Calculated properties

heavily selenium-doped ZnO (P63mc, 2.78% of the oxygen replaced, 1.2×10²¹ dopant atoms/cm³), neutral dopants in a periodic supercell, undoped r2SCAN lattice parameters, without SOC by HSE06 on r2SCAN geometries (remark: not checked against measurements; the valence band edge is ill-defined) -> computed mean energy of the Se p level in the gap (above the valence band edge) 0.20 eV, computed bottom of the Se p level in the gap (above the valence band edge) -0.02 eV, computed top of the Se p level in the gap (above the valence band edge) 0.45 eV, filling of the Se p level in the gap 100 %, share on Se of the Se p level in the gap 32 %